DFT results

MgPtO3 (R3c), substitutional Cu on the Mg site, 1 in 8
functional: rVV10+U+SOC
total magnetization of the cell: 0.994 μB
largest single-site spin moment (m_max): 0.790 μB
maximum magnitude of the site-projected orbital moment: 0.010 μB

Y2Au2Hg3 (C2/m)
functional: MS-PBEl
N(E) within ~0.4 eV of EF: 0.514 states/eV per atom

Mg5Y (R32), (10-10) surface, 6.4 Å film
functional: DFT-PBEsol
N(E) within ~0.2 eV of EF: 0.853 states/eV per atom

ordered GeS0.5Se0.5 (P21/c), 2D form, 2 layers
functional: r2SCAN+rVV10
EA: 3.53 eV